Simulation summary

BaNbS₃ (No. 221) was studied in r²SCAN, where its average Bader charge of Ba equals 1.56 e, its average Bader charge of Nb equals 1.91 e and its average Bader charge of S equals -1.16 e. Within r²SCAN, MoCrGaC (No. 186) is found to have an average Bader charge of Mo of 0.83 e, an average Bader charge of Cr of 1.05 e, an average Bader charge of Ga of -0.34 e and an average Bader charge of C of -1.53 e. Within r²SCAN, LiPdPSe4 (I4/mcm) is found to have an average Bader charge of Li of 0.93 e, an average Bader charge of Pd of 0.20 e, an average Bader charge of P of 0.50 e and an average Bader charge of Se of -0.41 e. Within r2SCAN+rVV10, C₁₄H₁₄N₄S₂ (No. 14) is found to have an average Bader charge of C of 0.23 e, an average Bader charge of H of 0.14 e, an average Bader charge of N of -1.31 e and an average Bader charge of S of 0.02 e. Within r²SCAN, La₂ZnP₄ (No. 115) is found to have an average Bader charge of La of 1.65 e, an average Bader charge of Zn of 0.51 e and an average Bader charge of P of -0.95 e. Within r²SCAN, Ba₂PO₃N (No. 62) is found to have an average Bader charge of Ba of 1.58 e, an average Bader charge of P of 3.71 e, an average Bader charge of O of -1.59 e and an average Bader charge of N of -2.12 e. Within r²SCAN, Pd₅Au₆Sn (No. 71) is found to have an average Bader charge of Pd of 0.00 e, an average Bader charge of Au of -0.16 e and an average Bader charge of Sn of 0.96 e. Within r2SCAN+rVV10, Y₄Rh₃Bi₈ (No. 115) is found to have an average Bader charge of Y of 1.67 e, an average Bader charge of Rh of -0.93 e and an average Bader charge of Bi of -0.49 e.